optB88-vdW//r²SCAN+rVV10 run on bare Mo(110) surface, H2 adsorbed on a full inhibitor layer of methanesulfonic acid (bound by MeSO3H → CH3SO3* + ½ H2; 5.9 per nm²), A = 1.54 nm² per cell (remark: r2SCAN+rVV10 missed its lab check on layers' densities and losses) finished: adsorption energy of the intact molecule, negative when bound = -0.19 eV
r²SCAN+rVV10 run on amorphous HfO2 with 6.7 OH per nm², reaction O-H* + MoCl5 → O-MoCl4* + HCl at a full inhibitor layer of acetylacetone (enol) (bound by Hacac + OH* → C5H7O2* + H2O; 3.3 per nm²), 1.19 nm² cell (remark: not checked against measurements; a product has no bond to the surface, and might desorb; a surface atom is drawn up, over an unknown barrier; one patch of a glass that a learned potential made) finished: E(adsorbed products) − E(separated reactants) = -1.07 eV, reaction energy between isolated reactants and isolated products = -0.82 eV
ωB97M-V//r²SCAN+rVV10 run on Si(100)-(2×1), with one H on each dimer atom, carrying the product of Ru(dmbd)(CO)3 → Ru(dmbd)(CO)2* + CO, H2 adsorbed, A = 1.18 nm² per cell (remark: not checked against measurements) finished: adsorption energy of the intact molecule, negative when bound = -0.11 eV
transition-state theory on rev-vdW-DF2//r²SCAN+rVV10 run on bare Ru(0001), reaction HfCl4 → HfCl3* + Cl* at a full inhibitor layer of butyltrihydroxysilane (bound by Si(nBu)(OH)3 → SiC4H11O3* + ½ H2; 5.1 per nm²), less one molecule per cell,, 1.57 nm² cell, gas at 10 Pa (remark: not checked against measurements; from a constrained structure, not a true saddle; the rate leaves out the wait in a deeper state, so may be far too fast; the reference layer relaxed to a lower form; the top may be a constrained point on the way into the layer; with estimated vibrations) finished: decadic logarithm of the rate coefficient in s⁻¹ for reaction out of the adsorbed state at 250 °C = 3.4
transition-state theory on optB88-vdW//r²SCAN+rVV10 run on α-cristobalite SiO₂(101) surface with a single-silanol density of 4.9 nm⁻², tricarbonyl(trimethylenemethane)ruthenium adsorbed on a full inhibitor layer of (dimethylamino)trimethylsilane (bound by SiMe3(NMe2) + H* → SiC3H9* + C2H7N; 2.5 per nm²), at a gas pressure of 10 Pa, in a 1.63 nm² simulation cell (remark: not checked against measurements; with estimated vibrations) finished: log10 of the equilibrium fractional coverage by the intact molecule at 250 °C, ignoring reactions = -8.5
transition-state theory on optB88-vdW//r²SCAN+rVV10 run on bare Cu(110) surface, reaction [C6H5N]H* + Hf(NMe2)4 → [C6H5N]Hf(NMe2)3* + HNMe2 (Hf(NMe2)4 = tetrakis(dimethylamido)hafnium) at a full inhibitor layer of aniline (bound by aniline → C6H6N* + ½ H2; 3.7 per nm²), less one molecule per cell,, at a gas pressure of 10 Pa, in a 1.08 nm² simulation cell (remark: not checked against measurements; with estimated vibrations) finished: decadic logarithm of the rate coefficient in s⁻¹ for reaction out of the adsorbed state at 250 °C = 4.3
transition-state theory on optB88-vdW//r²SCAN+rVV10 run on bare W(110) surface, reaction [C4H11O3Si]H* + HfCp(NMe2)3 → [C4H11O3Si]Hf(C5H5)(NMe2)2* + HNMe2 (HfCp(NMe2)3 = (cyclopentadienyl)tris(dimethylamido)hafnium) at a full inhibitor layer of butyltrihydroxysilane (bound by Si(nBu)(OH)3 → SiC4H11O3* + ½ H2; 5.4 per nm²), at a gas pressure of 10 Pa, in a 1.48 nm² simulation cell (remark: not checked against measurements; from a constrained structure, not a true saddle; with estimated vibrations) finished: kB T² d ln k/dT for the reaction from the adsorbed state at 250 °C = 5.19 eV, decadic logarithm of the rate coefficient in s⁻¹ for reaction out of the adsorbed state at 250 °C = -41.8, base-10 logarithm of the reactive sticking coefficient, 250 °C = -54.6
transition-state theory on r²SCAN+rVV10 run on clean (100) surface of TiN, reaction MoCl5 → MoCl4* + Cl* at a full inhibitor layer of phenol (bound by phenol → C6H5O* + ½ H2; 5.6 per nm²), less one molecule per cell,, at a gas pressure of 10 Pa, in a 1.78 nm² simulation cell (remark: not checked against measurements; each molecule is taken to wait as the bound ion; from a constrained structure, not a true saddle; the top may be a constrained point on the way into the layer; with estimated vibrations) finished: log10 kr (reverse reaction, kr in s⁻¹) at 400 °C = -8.9, base-10 logarithm of the reactive sticking coefficient, 400 °C = -4.7
rev-vdW-DF2//r²SCAN+rVV10 run on native oxide of tungsten, modeled as amorphous WO₃ with 4.1 OH per nm², reaction O-H* + MoCl5 → O-MoCl4* + HCl at a full inhibitor layer of ethanol (bound by EtOH + OH* → C2H5O* + H2O; 3.4 per nm²), A = 1.46 nm² per cell (remark: not checked against measurements; a surface atom is drawn up, over an unknown barrier; one patch of a glass that a learned potential made) finished: reaction energy between isolated reactants and isolated products = -0.04 eV
transition-state theory on r²SCAN+rVV10 run on amorphous Si₃N₄ with 4.3 NH₂ and 4.3 NH per 100 Å² of surface, reaction Ru(acac)2(CO)2 → RuC12H14O6* (in which the surface's Si-N bond parts; Ru(acac)2(CO)2 = bis(acetylacetonato)dicarbonylruthenium), at a gas pressure of 10 Pa, in a 2.33 nm² simulation cell (remark: this method missed its lab check on sticking probabilities; its edge-sharing tetrahedra may be unusually reactive; one patch of a glass that a learned potential made; the slab has a lower form) finished: kB T² d ln k/dT for the reaction from the adsorbed state at 250 °C = 1.42 eV, log10 of the attempt frequency for reaction from the adsorbed state in s⁻¹ at 250 °C = 11.0, decadic logarithm of the rate coefficient in s⁻¹ for reaction out of the adsorbed state at 250 °C = -2.7, log10 kr (reverse reaction, kr in s⁻¹) at 250 °C = 0.2, log10 of the gross forward rate per site in s⁻¹ at 250 °C, not corrected for the reverse reaction = -9.2
rev-vdW-DF2//r²SCAN+rVV10 run on amorphous Al2O3 with 7.2 OH per nm², reaction Ru(acac)3 → Ru(acac)2* + acac* (Ru(acac)3 = tris(acetylacetonato)ruthenium), 2.22 nm² cell (remark: r2SCAN+rVV10 missed its lab check on barriers; one patch of a glass that a learned potential made; the slab has a lower form) finished: ΔETS (vs. separated reactants) = 0.69 eV, largest barrier from a minimum on the path itself = 1.99 eV